compound & space group & case & method & remark & E_vac − E_CBM [eV] \\
\hline
monoclinic Bi2In2Sb2Te9 & Cm & 2D slab, 2 layers & PBEsol+D3 & - & 4.73 \\
tetragonal Ba2AgSbO6 (100) & I4/m & 5.6 Å film & vdW-DF-cx & - & 4.93 \\
monoclinic Hf5SSe9 & Cm & 2D slab, 1 layer & HSE06+D3(BJ) & - & 4.81 \\
orthorhombic K2MgH3F (010) & Immm & 10.1 Å film & HISS & - & 0.81 \\
monoclinic Ca2Ge3O8 (110) & C2/m & 15.4 Å film & OFR2 & - & 3.40 \\
trigonal SrCaAg2As2 (11-20) & P-3m1 & 11.1 Å film & HSE06 & - & 3.48 \\
CaZnP & C2/m & (001) surface, 12.5 Å film & PBEsol+D3(BJ) & - & 2.22 \\
tetragonal Rb2HgO2 (110) & I4/mmm & 5.8 Å film & HSE12s+SOC & - & 1.14 \\
orthorhombic Be2CdSe3 (010) & Fdd2 & 11.6 Å film & HSE06 & - & 2.88 \\
rhombohedral GeSb2Se4 & R3m & 2D slab, 1 layer & LDA & doubtful & 5.67 \\
monoclinic Hf2Zr2S5Te3 & Pm & 2D slab, 1 layer & r2SCAN+D3(BJ)-ATM & - & 5.12 \\
tetragonal TiNbO4 (110) & I4_1md & 9.4 Å film & HISS & doubtful: this k-mesh is coarse for a metal & 4.07 \\